Computed values

crystal, symmetry, theory, result
PtPb4, Ccce, GGA-PBEsol, a-axis lattice constant 6.676 Å; cell length b 12.12 Å; lattice parameter c 6.671 Å; theoretical density 12.60 g cm⁻³; average nearest-neighbor distance 2.881 Å; average distance from Pt to its 8 nearest neighbors 2.891 Å
In2Cu3ScO6, C2/m, GGA-PBEsol, formation energy -1.58 eV atom⁻¹